Calculated properties

| crystal | case | method | remark | result |
|---|---|---|---|---|
| anatase TiO2 with 1 La for Ti and 1 interstitial Li in 8 formula units | lowest arrangement found, stress-free, space group P1 | r2SCAN+rVV10 | not checked against measurements | mean bond length of La 2.350 Å; effective coordination number of La 5.7; mean bond length of Ti 1.937 Å; effective coordination number of Ti 5.5; mean bond length of Li 1.928 Å; effective coordination number of Li 5 |
| LaScO$_3$ in its perovskite form | (001) epilayer with +3% biaxial strain, sp. gr. P21/m | r2SCAN+rVV10 | not checked against measurements | mean bond length of La 2.528 Å; shortest bond of La 2.387 Å; effective coordination number of La 6.3; largest displacement of La from its ideal site 0.27 Å; mean bond length of Sc 2.124 Å; shortest bond of Sc 2.062 Å |
| 4H-type LaYbO$_3$ | sp. gr. P31c, zero applied stress | r2SCAN+rVV10 | not checked against measurements; the 4H hexagonal cell is probably only metastable; the 4H hexagonal cell's phonons weren't tested | mean bond length of La 2.449 Å; effective coordination number of La 5.5; mean bond length of Yb 2.204 Å; effective coordination number of Yb 5.8 |
| Ruddlesden-Popper Sr$_3$Ti$_2$O$_7$ with 1 Sr replaced by La and 1 Ti replaced by Al per 2 formula units | lowest arrangement found, stress-free, space group Amm2 | r2SCAN+rVV10 | not checked against measurements | mean bond length of La 2.594 Å; shortest bond of La 2.385 Å; effective coordination number of La 8.4; largest displacement of La from its ideal site 0.02 Å; mean bond length of Sr 2.679 Å; shortest bond of Sr 2.446 Å |
| 8-formula-unit CaTiO$_3$ perovskite supercell with 2 La substituted for Ca and 2 Sc for Ti | single quasirandom supercell with P1 symmetry at zero stress | r2SCAN+rVV10 | not checked against measurements | mean bond length of La 2.526 Å; shortest bond of La 2.288 Å; effective coordination number of La 7.9; largest displacement of La from its ideal site 0.18 Å; mean bond length of Ca 2.475 Å; shortest bond of Ca 2.285 Å |
| 4H-type LaAlO$_3$ | sp. gr. P$\bar{6}$2c, zero applied stress | r2SCAN+rVV10 | not checked against measurements; the 4H hexagonal cell's phonons weren't tested | mean bond length of La 2.660 Å; effective coordination number of La 10.7; mean bond length of Al 1.887 Å; effective coordination number of Al 6 |
| TiO$_2$ (anatase, 8 f.u.) with La on 2 of the Ti sites and Cl on 2 of the O sites | lowest in energy of the arrangements tried, relaxed to σ$_{ij}$ = 0, P$\bar{1}$ space group | r2SCAN+rVV10 | not checked against measurements; the anatase cell is probably only metastable; the anatase cell is partly reconstructed | mean bond length of La 2.450 Å; shortest bond of La 2.337 Å; effective coordination number of La 5.9; largest displacement of La from its ideal site 0.61 Å; mean bond length of Ti 1.897 Å; shortest bond of Ti 1.742 Å |
| 4H hexagonal LaLuO3 | stress-free, space group P31c | r2SCAN+rVV10 | not checked against measurements; the 4H hexagonal cell is probably only metastable; the 4H hexagonal cell's phonons weren't tested | mean bond length of La 2.450 Å; effective coordination number of La 5.5; mean bond length of Lu 2.190 Å; effective coordination number of Lu 5.8 |
| α-PbO2-type TiO2 with 1 La for Ti and 1 Cl for O in 8 formula units | lowest arrangement found, stress-free, space group P1 | r2SCAN+rVV10 | not checked against measurements; the α-PbO2-type cell is partly reconstructed; the α-PbO2-type cell's phonons weren't tested | mean bond length of La 2.435 Å; effective coordination number of La 6.4; mean bond length of Ti 1.918 Å; effective coordination number of Ti 4.9 |
| perovskite LaYO3 | stress-free, space group Pnma | r2SCAN+rVV10 | not checked against measurements | mean bond length of La 2.457 Å; shortest bond of La 2.359 Å; effective coordination number of La 5.3; largest displacement of La from its ideal site 0.31 Å; mean bond length of Y 2.257 Å; shortest bond of Y 2.237 Å |